Computed values

Mg4TiNb3N8 (R-3m, rhombohedral) by r²SCAN => plasma frequency 4.56 eV, root mean square (RMS) electron velocity on the Fermi surface 5.50 ×10⁵ m/s, interconnect figure of merit ρλ 13.6 ×10⁻¹⁶ Ω m², ħω_p,min 2.66 eV, highest plasma frequency ωp in any direction 5.26 eV, figure of merit ρλ along the optimal transport axis 10.3 ×10⁻¹⁶ Ω m²
Li2Ba2Cd (Immm, orthorhombic) by r²SCAN => plasma frequency 2.42 eV, root mean square (RMS) electron velocity on the Fermi surface 3.57 ×10⁵ m/s, interconnect figure of merit ρλ 32.0 ×10⁻¹⁶ Ω m², ħω_p,min 2.13 eV, highest plasma frequency ωp in any direction 2.72 eV, figure of merit ρλ along the optimal transport axis 27.8 ×10⁻¹⁶ Ω m²
Sc5AsSe4 (Immm, orthorhombic) by r²SCAN => plasma frequency 5.09 eV, root mean square (RMS) electron velocity on the Fermi surface 6.10 ×10⁵ m/s, interconnect figure of merit ρλ 12.2 ×10⁻¹⁶ Ω m², ħω_p,min 4.72 eV, highest plasma frequency ωp in any direction 5.49 eV, figure of merit ρλ along the optimal transport axis 10.6 ×10⁻¹⁶ Ω m²
ScMnGe (Pnma, orthorhombic) by r²SCAN => plasma frequency 1.45 eV, root mean square (RMS) electron velocity on the Fermi surface 1.46 ×10⁵ m/s, interconnect figure of merit ρλ 36.9 ×10⁻¹⁶ Ω m², ħω_p,min 1.16 eV, highest plasma frequency ωp in any direction 1.88 eV, figure of merit ρλ along the optimal transport axis 23.0 ×10⁻¹⁶ Ω m²
Mn2CrTe6 (P-31m) by r2SCAN+rVV10 => plasma frequency 2.73 eV, root mean square (RMS) electron velocity on the Fermi surface 5.32 ×10⁵ m/s, interconnect figure of merit ρλ 36.7 ×10⁻¹⁶ Ω m², ħω_p,min 2.17 eV, highest plasma frequency ωp in any direction 2.98 eV, figure of merit ρλ along the optimal transport axis 30.7 ×10⁻¹⁶ Ω m²
Ba3Pd9SbP2 (P-3m1, trigonal) by r²SCAN => plasma frequency 1.64 eV, root mean square (RMS) electron velocity on the Fermi surface 1.98 ×10⁵ m/s, interconnect figure of merit ρλ 40.9 ×10⁻¹⁶ Ω m², ħω_p,min 1.33 eV, highest plasma frequency ωp in any direction 1.77 eV, figure of merit ρλ along the optimal transport axis 36.9 ×10⁻¹⁶ Ω m²
BaAg10Zn2 (Fmmm, orthorhombic) by r²SCAN => plasma frequency 4.87 eV, root mean square (RMS) electron velocity on the Fermi surface 7.48 ×10⁵ m/s, interconnect figure of merit ρλ 16.5 ×10⁻¹⁶ Ω m², ħω_p,min 4.78 eV, highest plasma frequency ωp in any direction 5.00 eV, figure of merit ρλ along the optimal transport axis 15.8 ×10⁻¹⁶ Ω m²
NdMo6Se8 (R-3) by r²SCAN => plasma frequency 1.19 eV, root mean square (RMS) electron velocity on the Fermi surface 1.40 ×10⁵ m/s, interconnect figure of merit ρλ 52.3 ×10⁻¹⁶ Ω m², ħω_p,min 0.86 eV, highest plasma frequency ωp in any direction 1.67 eV, figure of merit ρλ along the optimal transport axis 27.3 ×10⁻¹⁶ Ω m²
TiTa2Nb6 (C2/m, monoclinic) by r²SCAN => plasma frequency 5.43 eV, root mean square (RMS) electron velocity on the Fermi surface 3.80 ×10⁵ m/s, interconnect figure of merit ρλ 7.09 ×10⁻¹⁶ Ω m², ħω_p,min 5.20 eV, highest plasma frequency ωp in any direction 5.64 eV, figure of merit ρλ along the optimal transport axis 6.77 ×10⁻¹⁶ Ω m²
ScPt3Al2 (P63/mmc, hexagonal) by r²SCAN => plasma frequency 4.23 eV, root mean square (RMS) electron velocity on the Fermi surface 6.68 ×10⁵ m/s, interconnect figure of merit ρλ 19.6 ×10⁻¹⁶ Ω m², ħω_p,min 3.15 eV, highest plasma frequency ωp in any direction 4.68 eV, figure of merit ρλ along the optimal transport axis 16.6 ×10⁻¹⁶ Ω m²
RuI2Br (Ama2, orthorhombic) by r2SCAN+rVV10 => plasma frequency 1.05 eV, root mean square (RMS) electron velocity on the Fermi surface 1.71 ×10⁵ m/s, interconnect figure of merit ρλ 77.5 ×10⁻¹⁶ Ω m², ħω_p,min 0.91 eV, highest plasma frequency ωp in any direction 1.20 eV, figure of merit ρλ along the optimal transport axis 58.8 ×10⁻¹⁶ Ω m²
BaPt3P (P4/nmm, tetragonal) by r²SCAN => plasma frequency 3.57 eV, root mean square (RMS) electron velocity on the Fermi surface 4.52 ×10⁵ m/s, interconnect figure of merit ρλ 19.2 ×10⁻¹⁶ Ω m², ħω_p,min 3.49 eV, highest plasma frequency ωp in any direction 3.74 eV, figure of merit ρλ along the optimal transport axis 15.9 ×10⁻¹⁶ Ω m²